Crystal  Symmetry  Case  Functional  Result
TiNb2C2  C2/c  -  DFT (r2SCAN)  stiffness coefficient c46 48.2 GPa
MnNi5Sb  P4/mmm  121Sb Mössbauer effect  DFT (r2SCAN)  Sb isomer shift δ (vs. InSb) 1.49 mm/s; quadrupole coupling eQV_zz at the Sb site 3.97 mm/s; electric field gradient V_zz at Sb -9.07 ×10²¹ V/m²; asymmetry parameter of the electric field gradient at Sb 0.00
ZrBr4  P2/c  -  r2SCAN+rVV10  effective hole mass parallel to b 1.4 m_e; hole mass m_h at 2 degrees from [101] 1.4 m_e; hole mass m_h at 3 degrees from [10−1] 22 m_e
C13H18ClNO  P-1  -  r2SCAN+rVV10  distance to the convex hull 194 meV atom⁻¹; cohesive energy 4.59 eV atom⁻¹; volumetric mass density 1.35 g/cm³